| Formula | Functional | Remark | Lowest hopping diffusion barrier [eV] |
|---|---|---|---|
| a single Na adatom on monolayer h-BN | rev-vdW-DF2 | the same calculation in r2SCAN+rVV10 missed its lab check on barriers; a barrier under about 0.01 eV isn't resolved | 0.002 |
| isolated Rh adatom on Rh(111) carrying one S atom per four surface atoms | RPBE | not checked against measurements; the added element's arrangement is assumed | 0.532 |
| one adsorbed P atom on an Pt(111) substrate | GGA-PBEsol | the same calculation in r2SCAN+rVV10 missed its lab check on barriers | 0.529 |
| a single Pb adatom on bare NiSi(010), in the setting Pnma, whose b is the shortest axis | RPBE | the same calculation in r2SCAN+rVV10 missed its lab check on barriers; the thin slab distorts; the surface is metastable, as it has a lower form | 0.444 |